Computed values

According to rev-vdW-DF2, C₆H₆AlIO₂ [P1̄] (2 GPa) (remark: doubtful) has a mean electron mass of 3.42 m_e. As measured, CdSe (P63mc) has an electron mass of 0.13 m_e (at Γ). According to LAK, CdSe (cadmium(II) selenide) [R3̄m] has a mean electron mass of 0.17 m_e. At the TPSS level, YTaN2O [P4mm] (at 10 GPa) shows a mean electron mass of 0.21 m_e. According to N12, PdSnF₆ [R3̄m] has a mean electron mass of 0.61 m_e. At the HSE level, double perovskite strontium aluminum niobate (-3% biaxial strain parallel to (001)) shows a mean electron mass of 0.83 m_e. At the HSE06+D3(BJ) level, C₂₂H₁₂N₂O₂S [P1̄] (remark: doubtful) shows a mean electron mass of 4.88 m_e. At the GGA-PBEsol level, BaS (barium sulphide) [Pm3̄m] (1.5 GPa) shows a mean electron mass of 0.33 m_e. At the HLE16 level, Cs₂TlCl₅ [I4mm] (+1.5% [110] uniaxial strain) shows a mean electron mass of 1.36 m_e. At the LDA level, Ba₄CuAuSb₂ [P4/mmm] (same cell size and shape as Ba₄CuAuAs₂) (remark: doubtful: the gap is so narrow that the bands may be inverted) shows a mean electron mass of 0.13 m_e. According to MS-PBEl, Ge2H12B2N2 [P21/c] (at 1 GPa) has a mean electron mass of 0.64 m_e. According to GGA-PBEsol, K₃TeO₃F₃ [R3] (+1.5% biaxial strain parallel to (0001)) has a mean electron mass of 0.77 m_e. At the r²SCAN level, dolomite CaMgC2O6 [R-3] shows a mean electron mass of 1.66 m_e. According to HSE, AlO [Imm2] (-3% biaxial strain in the (010) plane, other dimensions held) (remark: doubtful) has a mean electron mass of 0.62 m_e. At the mBEEF level, C₁₂H₈N₂Se₄ [P1̄] shows a mean electron mass of 0.56 m_e. According to HSE, BaTa₂S₆ [C2/m] (+2% biaxial strain parallel to (100)) has a mean electron mass of 0.75 m_e. As measured, Ar (solid, Fm-3m) at ambient pressure has an electron mass of 0.45 m_e (from Wannier series of methyl iodide impurity, impurity absorption spectra). At the rVV10 level, Ar (argon) [Im3̄m] (2 GPa) shows a mean electron mass of 0.49 m_e.